O-vacancy defect in an a-In-Ga-O film composition of In:Ga = 1:2 (atomic), number of atoms: 180, sample index: 1 | r2SCAN (remark: a learned potential made the glass; not checked against measurements) | mean relative energy of all O-site configurations, each locally relaxed only, vs. the lowest-energy structure found, charge +2: 1.74 eV | energy standard deviation over every O site, q = +2, local relaxation only: 0.84 eV
an O vacancy in amorphous InGaZnO4 (cooled at 3 K/ps), 168-atom sample no. 5 | r2SCAN (remark: a learned potential made the glass; not checked against measurements) | mean relative energy of all O-site configurations, each locally relaxed only, vs. the lowest-energy structure found, charge +2: 1.76 eV | energy standard deviation over every O site, q = +2, local relaxation only: 0.84 eV